DFT results

Ge-doped GaN (P63mc, 6.25% of Ga sites substituted, 2.7×10²¹ cm⁻³), non-SOC calculation, ordered array of neutral impurities, host at its undoped r2SCAN lattice constants by HSE06 on r²SCAN geometries (remark: this method missed its lab check) => optical effective mass along c (undoped host with as many electrons in rigid bands) 0.567 m_e, optical effective mass perpendicular to c (undoped host with as many electrons in rigid bands) 0.639 m_e
substitutionally doped 2H-WSe2 (P63/mmc, P on Se, site fraction 6.25%, N_P = 2.0×10²¹ cm⁻³), bulk layered compound, periodic impurities in the neutral charge state, lattice vectors from r2SCAN+rVV10 before doping, SOC off by r²SCAN on r²SCAN+rVV10 geometries (remark: the same calculation in HSE06 missed its lab check) => optical effective mass along c (undoped host with as many holes in rigid bands) 1.45 m_e, optical effective mass perpendicular to c (undoped host with as many holes in rigid bands) 0.760 m_e
ZnO (P63mc) with H on 2.78% of the O sites (1.2×10²¹ cm⁻³), periodic array of neutral dopants, at the undoped r2SCAN lattice, site symmetry 3m, no spin-orbit coupling by LAK on r²SCAN geometries (remark: the same calculation in HSE06 missed its lab check; another form is close in energy, and other methods may prefer it) => optical effective mass along c (undoped host with as many electrons in rigid bands) 0.458 m_e, optical effective mass perpendicular to c (undoped host with as many electrons in rigid bands) 0.475 m_e
F-doped ZnO (P63mc, 2.78% of O sites substituted, 1.2×10²¹ cm⁻³), non-SOC calculation, ordered array of neutral impurities, host at its undoped r2SCAN lattice constants by HSE06 on r²SCAN geometries (remark: this method missed its lab check) => optical effective mass along c (undoped host with as many electrons in rigid bands) 0.435 m_e, optical effective mass perpendicular to c (undoped host with as many electrons in rigid bands) 0.453 m_e